Within r²SCAN, Na3SrO (space group P4/nmm) is found to have an elastic shear modulus of 11 GPa and a Young's modulus of elasticity of 26 GPa. Within r²SCAN, Fe3Se (space group Pmmn) is found to have an elastic shear modulus of 27 GPa and a Young's modulus of elasticity of 68 GPa. Within r²SCAN, tetragonal ordered Ta₀.₅Nb₂.₅Sn (space group No. 115) is found to have an elastic shear modulus of 44 GPa and a Young's modulus of elasticity of 122 GPa. Within LDA, Rb3Au3Zn4 (space group P-3m1) is found to have an elastic shear modulus of 11 GPa and a Young's modulus of elasticity of 30 GPa. Within r²SCAN, monoclinic O₂₆SbTa₃Zr₈ (space group No. 5) is found to have an elastic shear modulus of 99 GPa and a Young's modulus of elasticity of 255 GPa. Within GGA-PBEsol, tetragonal intermetallic Cu₂Ga₄Bi (space group No. 139) is found to have an elastic shear modulus of 16 GPa and a Young's modulus of elasticity of 44 GPa. Within r²SCAN, orthorhombic potassium indium bismuth phosphide KInBi₃P (space group No. 62) is found to have an elastic shear modulus of 15 GPa and a Young's modulus of elasticity of 37 GPa. Within r2SCAN+U, rhombohedral samarium molybdenum oxide Sm₇Mo₇O₃₀ (space group No. 148) is found to have an elastic shear modulus of 62 GPa and a Young's modulus of elasticity of 162 GPa. triclinic Gd₂Ge₂O₇ (space group No. 1) was studied in r²SCAN, where its elastic shear modulus equals 48 GPa and its Young's modulus of elasticity equals 126 GPa. Within r²SCAN, trigonal strontium bismuth oxide SrBi₂O₆ (space group No. 162) is found to have an elastic shear modulus of 38 GPa and a Young's modulus of elasticity of 98 GPa. Within r²SCAN, ScPtZn (space group Cmcm) is found to have an elastic shear modulus of 53 GPa and a Young's modulus of elasticity of 141 GPa. Within GGA-PBEsol, monoclinic cobalt beryllium silicide Co₃BeSi₄ (space group No. 12) is found to have an elastic shear modulus of 84 GPa and a Young's modulus of elasticity of 221 GPa. Within r2SCAN+U, orthorhombic magnesium manganese oxide Mg₃MnO₄ (space group No. 65) is found to have an elastic shear modulus of 112 GPa and a Young's modulus of elasticity of 274 GPa. tetragonal AsNi₅Sb (space group No. 123) was studied in r²SCAN, where its elastic shear modulus equals 42 GPa and its Young's modulus of elasticity equals 118 GPa. Within r²SCAN, monoclinic AgGeSbSe₃ (space group No. 9) is found to have an elastic shear modulus of 14 GPa and a Young's modulus of elasticity of 37 GPa. Within r²SCAN, hexagonal zirconium titanium boride Zr₂TiB₆ (space group No. 191) is found to have an elastic shear modulus of 244 GPa and a Young's modulus of elasticity of 551 GPa. Within r²SCAN, monoclinic barium strontium oxide BaSr₅O₆ (space group No. 12) is found to have an elastic shear modulus of 54 GPa and a Young's modulus of elasticity of 135 GPa. Within r2SCAN+rVV10, tetragonal AsB₂P (space group No. 115) is found to have an elastic shear modulus of 154 GPa and a Young's modulus of elasticity of 349 GPa. tetragonal thorium nickel silicide ThNi₂Si₂ (space group No. 139) was studied in GGA-PBEsol, where its elastic shear modulus equals 80 GPa and its Young's modulus of elasticity equals 207 GPa. Within r²SCAN, hexagonal intermetallic SrMg₃Ga₂ (space group No. 191) is found to have an elastic shear modulus of 28 GPa and a Young's modulus of elasticity of 68 GPa. Within r²SCAN, orthorhombic GeOZr₃ (space group No. 63) is found to have an elastic shear modulus of 83 GPa and a Young's modulus of elasticity of 212 GPa. Within r²SCAN, hexagonal strontium technetium oxide SrTcO₃ (space group No. 194) is found to have an elastic shear modulus of 54 GPa and a Young's modulus of elasticity of 142 GPa. Within GGA-PBEsol, orthorhombic titanium molybdenum nitride TiMoN₂ (space group No. 59) is found to have an elastic shear modulus of 215 GPa and a Young's modulus of elasticity of 532 GPa. Within GGA-PBEsol, MnP-type IrSi (space group No. 62) is found to have an elastic shear modulus of 93 GPa and a Young's modulus of elasticity of 246 GPa.